DFT results

1. Co2Pt4AuNi (space group #99): PBEsol E_form -0.04 eV/atom
2. TaNbSe (space group #107): HSE06+D3(BJ) (remark: doubtful: it includes the strain energy of another functional's geometry) E_form -0.62 eV/atom